Computed values

## gaseous Si(nPr)Cl, name: chloro(propyl)silicon
B2GP-PLYP-D3(BJ)//ωB97X-D3(BJ) results
EA_adiab: 0.91 eV

## gaseous H3PO4, name: phosphoric acid
CCSD(T)//ωB97X-D3(BJ) results
remark: not checked against measurements; the ion is at best metastable
EA_adiab: 0.05 eV
anion vertical electron detachment energy (VEDE): 0.56 eV

## gaseous Mo(O)H2, name: dihydridooxomolybdenum
PBE0-D3(BJ)//ωB97X-D3(BJ) results
remark: not checked against measurements; a ground state's spin is unsure
EA_adiab: 1.26 eV
anion vertical electron detachment energy (VEDE): 1.28 eV

## gaseous Ru(C2Me2)(CO)2, name: (2-butyne)dicarbonylruthenium
ωB97M-V//ωB97X-D3(BJ) results
remark: not checked against measurements
EA_adiab: 1.37 eV

## gaseous AlHBr2, name: dibromohydridoaluminium
CCSD(T)//ωB97X-D3(BJ) results
remark: not checked against measurements
EA_adiab: 1.11 eV
anion vertical electron detachment energy (VEDE): 2.18 eV

## gaseous CF3CFCCF3
ωB97M-V//ωB97X-D3(BJ) results
remark: not checked against measurements
EA_adiab: 3.36 eV

## gaseous TaO(OH)3, name: trihydroxooxotantalum
r2SCAN-D4//ωB97X-D3(BJ) results
remark: not checked against measurements; the ion is at best metastable
EA_adiab: -0.23 eV
anion vertical electron detachment energy (VEDE): 1.21 eV

## gaseous SnF3(SMe2), name: (dimethyl sulfide)trifluorotin
ωB97M-V//ωB97X-D3(BJ) results
remark: not checked against measurements
adiabatic electron affinity for forming the anion as weakly bound fragments: 3.73 eV